- BaSr2Ti3O9 (P-3m1), (0001) biaxial strain, ε = -2%: DFT (PBE) hole effective mass mh* harmonically averaged over directions 1.153 m_0, E_strain 12.05 meV atom⁻¹, average of the two in-plane principal stresses (tension taken as positive) -7.653 GPa
- SrTiO3 (Imma): DFT (PBE) (remark: doubtful) hole effective mass mh* harmonically averaged over directions 1.455 m_0
- Sr2HfPbO6 (Fm-3m): r2SCAN meta-GGA (remark: doubtful) hole effective mass mh* harmonically averaged over directions 1.260 m_0
- Ge4SSe2Te (Pm), +2.25% shear strain between [100] and [010]: rev-vdW-DF2 hole effective mass mh* harmonically averaged over directions 0.462 m_0, E_strain 1.621 meV atom⁻¹, shear stress τ 0.961 GPa
- wurtz-stannite Li2CdSnS4: DFT (PBEsol) hole effective mass mh* harmonically averaged over directions 0.739 m_0
- Na3As-type Na3Sb: GLLB-SC hole effective mass mh* harmonically averaged over directions 0.451 m_0
- GaAl2As3 (I-4m2), uniaxially strained by +2% along [001]: DFT (PBE) hole effective mass mh* harmonically averaged over directions 0.179 m_0
- Cs4As3Cl3 (Cm): DFT-LDA (remark: doubtful) hole effective mass mh* harmonically averaged over directions 5.990 m_0
- Mg3O2S (P-3m1): DFT (PBE) (remark: doubtful) hole effective mass mh* harmonically averaged over directions 0.493 m_0
- ordered Sn0.75Ge0.25S2, 2D slab, +3% uniaxial strain along the shortest lattice vector, other dimensions fixed: DFT (PBE) (remark: doubtful) hole effective mass mh* harmonically averaged over directions 0.846 m_0
- Rb3Na2Br5 (I4/mmm), +4.5% biaxial strain in the (001) plane, other dimensions held: DFT (PBE) hole effective mass mh* harmonically averaged over directions 2.041 m_0, E_strain 13.30 meV atom⁻¹, average of the two in-plane principal stresses (tension taken as positive) 1.087 GPa
- ordered Hf0.5Zr0.5S2 (P-3m1), uniaxially strained by -4.5% along [1-100]: PBE+D3(BJ) hole effective mass mh* harmonically averaged over directions 0.343 m_0, E_strain 19.94 meV atom⁻¹, axial stress under uniaxial loading (tensile positive) -6.411 GPa
- In8Te2Se5S, 2D slab, uniaxial strain of +3% in the sheet plane, transverse to the shortest primitive vector: DFT (PBEsol) hole effective mass mh* harmonically averaged over directions 0.265 m_0, E_strain 4.549 meV atom⁻¹, in-plane uniaxial stress (+ tensile, − compressive) 1.387 N/m
- 51R-SiC (R3m), (0001) biaxial strain, ε = +1.5%: DFT (PBEsol) hole effective mass mh* harmonically averaged over directions 0.519 m_0, E_strain 8.310 meV atom⁻¹, average of the two in-plane principal stresses (tension taken as positive) 8.403 GPa; vs experiment: unstrained SiC (6H, P63mc): hole mass = 1 m_e
- PbS (Fm-3m), cell parameters taken from BaS: r2SCAN meta-GGA hole effective mass mh* harmonically averaged over directions 0.277 m_0; vs experiment: unstrained PbS (halite, Fm-3m): hole mass = 0.1 m_e (density-of-states)
- GaAlO3 (R3c), +1% biaxial strain in the (0001) plane, other dimensions held: DFT (PBE) hole effective mass mh* harmonically averaged over directions 1.583 m_0
- ordered Sn0.5Si0.5O2 (P321): MS2 hole effective mass mh* harmonically averaged over directions 1.538 m_0
- ordered W0.25Mo0.75S2, 2D slab, uniaxial ε = +4.5% along the shortest lattice translation: GLLB-SC hole effective mass mh* harmonically averaged over directions 1.752 m_0
- Ge5Si7 (P3m1): PW91 hole effective mass mh* harmonically averaged over directions 0.177 m_0
- GeSi2N4 (R3m), uniaxially strained by +1.2% along [1-100]: DFT (PBE) hole effective mass mh* harmonically averaged over directions 0.851 m_0, E_strain 1.907 meV atom⁻¹, axial stress under uniaxial loading (tensile positive) 6.101 GPa
- delafossite LuAgO2 (R-3m): DFT (PBEsol) (remark: doubtful) hole effective mass mh* harmonically averaged over directions 0.697 m_0
- Sc2GaIn3N6 (Cm), (100) biaxial strain, ε = -1%: DFT (PBEsol) (remark: doubtful) hole effective mass mh* harmonically averaged over directions 0.490 m_0
- CuInP2Se6, sheet, -2% uniaxial strain along a shortest lattice vector: DFT (PBEsol) (remark: doubtful: the cell may not be fully relaxed) hole effective mass mh* harmonically averaged over directions 0.488 m_0, E_strain 2.412 meV atom⁻¹, in-plane uniaxial stress (+ tensile, − compressive) -1.131 N/m
- WMoSe3Te (P3m1), -1.2% biaxial strain in the (0001) plane: r²SCAN+D3(BJ) hole effective mass mh* harmonically averaged over directions 1.412 m_0, E_strain 4.390 meV atom⁻¹, average of the two in-plane principal stresses (tension taken as positive) -2.666 GPa
- ordered Si0.875Ge0.125 (P-43m), ε_biax = +2.4% in the (001) plane, all other strains zero: DFT (PBEsol) (remark: doubtful: the gap is so narrow that the bands may be inverted) hole effective mass mh* harmonically averaged over directions 0.197 m_0
- Sn2ZrSiO6 (Amm2): r2SCAN meta-GGA hole effective mass mh* harmonically averaged over directions 0.480 m_0
- MgTiO3 (C2/m), +2% biaxial strain in the (001) plane: rSCAN hole effective mass mh* harmonically averaged over directions 2.706 m_0
- ordered In0.625Al0.375N (P3m1): DFT (PBE) hole effective mass mh* harmonically averaged over directions 0.272 m_0
- Mg5Zn2O7 (I4/mmm), uniaxially strained by +2.4% along [001]: DFT (PBE) hole effective mass mh* harmonically averaged over directions 0.844 m_0, E_strain 3.002 meV atom⁻¹, axial stress under uniaxial loading (tensile positive) 4.076 GPa
- CsNbWO6 (Imma), (100) biaxial strain, ε = +4.5%: r2SCAN meta-GGA hole effective mass mh* harmonically averaged over directions 1.739 m_0, E_strain 52.66 meV atom⁻¹, average of the two in-plane principal stresses (tension taken as positive) 11.46 GPa
- Mg2ZnO3 (P-3m1), (0001) biaxial strain, ε = +1%: DFT-LDA hole effective mass mh* harmonically averaged over directions 1.086 m_0, E_strain 2.188 meV atom⁻¹, average of the two in-plane principal stresses (tension taken as positive) 3.846 GPa
- cubic perovskite RbGeBr3: DFT (PBEsol) (remark: doubtful: the gap is so narrow that the bands may be inverted) hole effective mass mh* harmonically averaged over directions 0.022 m_0